First-principles data

Q: What does r²SCAN give for one oxygen atom introduced into the amorphous Pd80Si20 structure (in one cell, at the highest saddle of the easiest endless path, with nearby atoms Pd 2.13, Pd 2.15, Pd 2.24, Pd 2.24, Pd 2.61, Pd 2.64 Å away, without zero-point energy) (remark: not checked against measurements; for H in metallic glasses such barriers are mostly above the measured ones; a learned potential made the glass)?
A: The E_a per atom for permeation from triplet O2(g) is 0.71 eV and the activation energy for diffusion Q_d is 1.43 eV.

Q: What does PBEsol on rescaled r2SCAN geometries give for an extra B atom in amorphous W2N (mean over cells, without zero-point energy) (remark: not checked against measurements; a cell of the glass isn't fully settled; the settled glass's own saddles weren't calculated, which makes the barrier unsure; for H in metallic glasses such barriers are mostly above the measured ones; a learned potential made the glass)?
A: The permeation activation energy per atom, from α-rhombohedral B is 1.53 eV.

Task: estimate the PBEsol on rescaled r2SCAN geometries result for one carbon atom introduced into the amorphous Ta4N structure (in one cell, at the highest saddle of the easiest endless path, with nearby atoms Ta 2.00, Ta 2.04, Ta 2.08, Ta 2.11 Å away, without zero-point energy) (remark: not checked against measurements; for H in metallic glasses such barriers are mostly above the measured ones; a learned potential made the glass).
Answer: apparent activation energy of permeation per atom, diamond reference 1.11 eV and activation energy for diffusion Q_d 2.73 eV

Q: What does RPBE on rescaled r2SCAN geometries give for an extra O atom in amorphous W64B20N16 (mean over cells, without zero-point energy) (remark: not checked against measurements; an unconverged hop may be higher; for H in metallic glasses such barriers are mostly above the measured ones; a learned potential made the glass)?
A: The E_a per atom for permeation from triplet O2(g) is -0.02 eV.

Task: estimate the PBEsol on rescaled r2SCAN geometries result for one oxygen atom introduced into the amorphous NbN structure (mean over cells, without zero-point energy) (remark: not checked against measurements; a cell of the glass isn't fully settled; the settled glass's own saddles weren't calculated, which makes the barrier unsure; for H in metallic glasses such barriers are mostly above the measured ones; a learned potential made the glass).
Answer: E_a per atom for permeation from triplet O2(g) -1.14 eV

Q: What does PBEsol on rescaled r2SCAN geometries give for an extra N atom in amorphous W4N (mean over cells, without zero-point energy) (remark: not checked against measurements; the glass itself settled at a saddle, which makes this unsure; exchange with the host's own atoms wasn't searched, and may be easier; for H in metallic glasses such barriers are mostly above the measured ones; a learned potential made the glass)?
A: The overall activation barrier per atom for permeation from N2 in the gas phase is 0.52 eV.